First-principles data

When substitutional Cl on Ni sites at the (110) twin boundary of MnP-type NiSi (1 solute atom per 0.68 nm²) is calculated with r2SCAN (remark: not checked against measurements; the solute relaxes over 1 Å off that site), the impurity segregation energy at the most favourable site with respect to a substitutional lattice site in bulk NiSi (negative = exothermic) is -1.18 eV.